{"formula": "monoclinic Al3 Ga1 Mg2 O8", "sg": "Cm", "xc": "PBEsol", "electron effective mass m* [m_0]": 0.37}
{"formula": "monoclinic Br3 Mg3 P1", "sg": "Pm", "xc": "r2SCAN", "electron effective mass m* [m_0]": 0.29}
{"formula": "monoclinic Mg3 Se3 Te1 Zn1", "sg": "Pm", "xc": "PBEsol", "electron effective mass m* [m_0]": 0.16}
{"formula": "NaPbTlBr6", "sg": "P312", "xc": "PBEsol", "electron effective mass m* [m_0]": 0.63}
{"formula": "Al3PAs2", "sg": "Cmc21", "xc": "PBEsol+D3", "remark": "doubtful", "electron effective mass m* [m_0]": 0.30}
{"formula": "orthorhombic Cu1 Lu1 O1 S1", "sg": "Cmme", "xc": "r2SCAN", "electron effective mass m* [m_0]": 0.61}
{"formula": "trigonal Ir1 Na1 Te2", "sg": "P-3m1", "xc": "HSE06", "electron effective mass m* [m_0]": 0.26}
{"formula": "tetragonal silver aluminum ditelluride", "sg": "P-4m2", "xc": "HSE06", "electron effective mass m* [m_0]": 0.15}
{"formula": "monoclinic P3 Sb1 Sn2 Zn2", "sg": "C2", "xc": "optB88-vdW", "remark": "doubtful: the gap is so narrow that the bands may be inverted", "electron effective mass m* [m_0]": 0.03}
{"formula": "monoclinic As1 Cd2 Hg1 I3", "sg": "Pm", "xc": "r²SCAN+D3(BJ)", "electron effective mass m* [m_0]": 0.17}
{"formula": "trigonal Br1 Cl1 H2 O2 Pb2", "sg": "P3m1", "xc": "r2SCAN", "electron effective mass m* [m_0]": 0.55}
{"formula": "monoclinic F1 Li1 O3 Se1", "sg": "C2/m", "xc": "MS-B86bl", "electron effective mass m* [m_0]": 0.86}
{"formula": "triclinic Br3 Cl1 S4 Ti1 Zr1", "sg": "P1", "xc": "LDA", "electron effective mass m* [m_0]": 2.97}
{"formula": "rhombohedral Cd1 O2 Sr1", "sg": "R-3m", "xc": "vdW-DF2", "electron effective mass m* [m_0]": 0.25}
{"formula": "NaPSe2", "sg": "R3m", "xc": "WC", "remark": "doubtful: the gap is so narrow that the bands may be inverted", "electron effective mass m* [m_0]": 0.14}
{"formula": "orthorhombic Au2 Ba1 Ge1 Te4", "sg": "I222", "xc": "mTASK", "electron effective mass m* [m_0]": 0.38}
{"formula": "orthorhombic O8 Se3 Te1", "sg": "Ama2", "xc": "HSE06+D3(BJ)", "electron effective mass m* [m_0]": 0.66}
{"formula": "K4Se3S", "sg": "P3m1", "xc": "MS2", "electron effective mass m* [m_0]": 0.56}
{"formula": "triclinic Ag1 Al1 Br1 Cl3", "sg": "P1", "xc": "r²SCAN+D3(BJ)-ATM", "electron effective mass m* [m_0]": 0.46}
{"formula": "tetragonal Bi2 Ca2 S1 Sr2", "sg": "I4/mmm", "xc": "PBEsol", "remark": "doubtful", "electron effective mass m* [m_0]": 0.22}
{"formula": "rhombohedral Cu1 O3 Ta1", "sg": "R-3c", "xc": "N12", "electron effective mass m* [m_0]": 0.60}
{"formula": "tetragonal Cd1 Na2 Sn1 Te4", "sg": "I-4", "xc": "r2SCAN", "electron effective mass m* [m_0]": 0.29}
{"formula": "orthorhombic Ag1 Na1 O1", "sg": "Cmme", "xc": "r2SCAN", "electron effective mass m* [m_0]": 1.13}
{"formula": "tetragonal Cd1 K2 Se4 Si1", "sg": "I-4", "xc": "PBEsol", "electron effective mass m* [m_0]": 0.26}